{"compound": "Pt₅Ni₄Ti", "space_group": "P4/mmm, No. 123", "method": "EAM (force field)", "remark": "without LO-TO splitting", "top optical phonon [cm-1]": 249}
{"compound": "AsNS₂Cl₆", "space_group": "Immm, No. 71", "method": "PET-OMAD-S+D3(BJ) (machine-learned potential)", "remark": "without LO-TO splitting", "top optical phonon [cm-1]": 1496}
{"compound": "Mg₂GeSiO₆", "space_group": "Cc, No. 9", "method": "DFT-PBEsol", "remark": "without LO-TO splitting", "top optical phonon [cm-1]": 1007}
{"compound": "Na₆PNbS₈", "space_group": "P4̄m2, No. 115", "method": "SevenNet-l3i5 (machine-learned potential)", "remark": "without LO-TO splitting", "top optical phonon [cm-1]": 502}